Compound; Theory; Distance to the nearest Cu atom (at the easiest hop's saddle) [Å]; Height above the clean surface's outermost atom (at the easiest hop's saddle) [Å]; Bader charge (at the easiest hop's saddle) [e]; Magnitude of its Hirshfeld spin moment (at the easiest hop's saddle) [μB]
bismuth adatom on copper (110); r2SCAN+rVV10; 2.52; 1.53; 0.08; 0.00